Computed values

SnNi₂Zr (#194) was studied in PBEsol, where its formation energy equals -0.58 eV/atom.
ordered Hf₂Sb₀.₇₅As₀.₂₅ (#38) was studied in PET-MAD-S 1.6 (machine-learned potential), where its formation energy equals -0.55 eV/atom.
Sn₂CuAu (#148) was studied in r²SCAN, where its formation energy equals -0.06 eV/atom.
ordered PbS₀.₅Te₀.₅ (#160) was studied in r²SCAN+rVV10+SOC (remark: doubtful: it includes the strain energy of another functional's geometry), where its formation energy equals -0.42 eV/atom.
Within PBEsol, Mg₆Ba₂Ge₃ (#189) is found to have a formation energy of -0.37 eV/atom.
Within LDA, ordered BaSe₀.₅Te₀.₅ (#166) (remark: doubtful: it includes the strain energy of another functional's geometry) is found to have a formation energy of -1.90 eV/atom.
Within LDA, Ti5V3C2N2 (Cm) (remark: doubtful: it includes the strain energy of another functional's geometry) is found to have a formation energy of -1.14 eV/atom.
Within HSE06, Ga₃La (#12) (remark: doubtful: it includes the strain energy of another functional's geometry) is found to have a formation energy of -0.69 eV/atom.
Within LDA, AgSbTe2 (Fd-3m) (remark: doubtful: it includes the strain energy of another functional's geometry) is found to have a formation energy of -0.06 eV/atom. As measured, AgSbTe2 (Fm-3m) has a formation enthalpy of -0.115 eV/atom (298 K, EMF).
Hf3TaSiC (Aem2) was studied in MS2 (remark: doubtful: it includes the strain energy of another functional's geometry), where its formation energy equals -0.38 eV/atom.
Within r²SCAN, Cu₅Mg (#12) is found to have a formation energy of -0.01 eV/atom.
Ag₃PSe₄ (#121) was studied in HSE06, where its formation energy equals -0.20 eV/atom.
BaSrZn2O4 (Amm2) was studied in r²SCAN, where its formation energy equals -2.28 eV/atom.
Within HSE06, Y3Sc2AlN6 (Cm) is found to have a formation energy of -1.69 eV/atom.
Within r²SCAN, Rb3K3Cd6As5P (P31m) is found to have a formation energy of -0.52 eV/atom.
Within TM, La₃P₂S (#164) (remark: doubtful: it includes the strain energy of another functional's geometry) is found to have a formation energy of -1.88 eV/atom.